Computed values

crystal	space group	theory	remark	N(E) within ~0.2 eV of E_F [states/eV per atom]
CaHg2Sb2	I4/mmm	LDA	doubtful: it relaxed to a cell whose proportions differ from the given one's by over 8%	0.490